Simulation summary

a mean-field microkinetic model on rev-vdW-DF2 (worse than guessing on published processes) run on Ru(CO)5 + O2 + NH3 thermal ALD of Ru on an Ru(0001) substrate, reactants dosed in the order listed, doses: 10 Pa for 2 s then 100 Pa for 10 s then 100 Pa for 10 s, with 5 s purges (remark: this model missed its lab check; the model has no sink for the precursor's carbon, so any that stays limits growth; no sign that the precursor is stable; rests on which adsorbates are assumed to crowd each other; the precursor may go on decomposing, so the real window may end far lower; the film may be impure) finished: maximum ALD window temperature in a 50–400 °C scan = 75 °C
a mean-field microkinetic model on r2SCAN+rVV10//rev-vdW-DF2 (worse than guessing on published processes) run on thermal Ir ALD process (precursor: (1,5-cyclooctadiene)(ethylcyclopentadienyl)iridium(I), reactants: HI then H2, substrate: Ir(111)), doses: 10 Pa for 2 s then 100 Pa for 10 s then 100 Pa for 10 s, with 5 s purges, cod: 1,5-cyclooctadiene (remark: this model missed its lab check; the model has no sink for the precursor's carbon, so any that stays limits growth; no sign that the precursor is stable) finished: maximum ALD window temperature in a 50–400 °C scan = 400 °C
a mean-field microkinetic model on RPBE//rev-vdW-DF2 (worse than guessing on published processes) run on Mo thermal ALD on Mo(321) (precursor: Mo(C5H5)(CO)2(NO), reactant: O3), doses: 10 Pa for 2 s then 100 Pa for 10 s, with 5 s purges (remark: this model missed its lab check; every site acts as a step edge in the model; the model has no sink for the precursor's carbon, so any that stays limits growth; no sign that the precursor is stable; saturation is unsure, as dense layers rebuild the surface) finished: maximum ALD window temperature in a 50–400 °C scan = 400 °C
a mean-field microkinetic model on rev-vdW-DF2 (worse than guessing on published processes) run on ABC-type thermal ALD of Rh on Rh(111) (A = Rh(C2H4)2Cp, B = O2, C = CH3OH), doses: 10 Pa for 2 s then 100 Pa for 10 s then 100 Pa for 10 s, with 5 s purges (remark: this model missed its lab check; depends on steps whose barriers are unknown; the model has no sink for the precursor's carbon, so any that stays limits growth; no sign that the precursor is stable; the precursor may go on decomposing, so the real window may end far lower; the film may be impure) finished: maximum ALD window temperature in a 50–400 °C scan = 400 °C